Computed values

Ca4PBr5 (C2/m, no. 12), Ge_{P}, 1 of 4 replaced
functional: r2SCAN
theoretical gap between filled and empty levels: 0.755 eV

Mo3S3Se2Te (P3m1, no. 156)
functional: vdW-DF2
theoretical gap between filled and empty levels: 0.000 eV